Simulation summary

Ta diffusion along the (10-13)[1-210] symmetric tilt grain boundary in hcp Ru
functional: DFT (PBEsol)
remark: the same calculation in r2SCAN missed its lab check
energy of Ta in the substitutional position above its ground-state configuration there: 0.00 eV
relative energy of the substitutional Ta–vacancy pair on Ru sites, referenced to the most stable Ta state there: 2.13 eV